Computed values

GGA-PBEsol gives the (110) facet of cadmium zinc telluride (Cd₂ZnTe₃) (Cmc2₁) (t_film = 4.4 Å) a calculated lowest direct bandgap of 2.450 eV.
GGA-PBEsol gives the (101̄0) facet of hexagonal SnPt (t_film = 14.3 Å) a density of states within about 0.2 eV of the Fermi energy of 0.436 states/eV per atom.
PET-OMat-S (machine-learned potential) gives the (100) facet of ordered In₀.₈Ga₀.₂Bi (I4̄m2) (t_film = 9.6 Å) a surface energy of 0.3 J m-2.
TPSS gives tantalum niobium tungsten oxide (TaNbW₂O₈) (Cmm2) a density of states within about 0.4 eV of the Fermi energy of 0.376 states/eV per atom.
GGA-PBEsol predicts that a substitutional Cl impurity at the Br site in K₂OsBr₆ (dipotassium hexabromoosmate) (Fm3̄m) (on 1 of 24 sublattice sites) has a density of states within about 0.4 eV of the Fermi energy of 0.453 states/eV per atom, a spin polarization near E_F of -63.87 %, a net magnetic moment of the simulation cell (spin only) of 8 μB and a max. atomic spin moment m_s of 1.404 μB.
GGA-PBEsol predicts that the (010) facet of Pd-Ni compound PdNi₂ (Immm) (t_film = 7.0 Å) has an electron work function of 5.0 eV.
PET-OMAD-S (machine-learned potential) predicts that cubic rubidium hexabromotellurate(IV) has a ΔE_f of -1.2 eV/atom.
GGA-PBE predicts that scandium indium oxide (ScInO₃) (C2/m) has a ΔE_f of -2.5 eV/atom.
BLYP predicts that the (001) surface of C49 TiSi2 (Cmcm) (5.4 Å film) (remark: doubtful: it includes the strain energy of another functional's geometry) has a surface energy of 1.1 J m-2.
GGA-PBEsol predicts that the (110) facet of CsCl-type nickel monoaluminide (t_film = 16.2 Å) has an average distance from each atom to its closest neighbor of 2.453 angstrom, a z_max − z_min of the slab's atomic positions of 14.33 angstrom and a shortest interatomic distance d_min of 2.390 angstrom.
PBE+D3(BJ) predicts that nickel platinum telluride (NiPtTe₄) (C2/m) has a ΔE_f of -0.3 eV/atom.
LDA gives Si₂CO₆ (C2) a mean electronic dielectric constant ε_∞ of 2.806.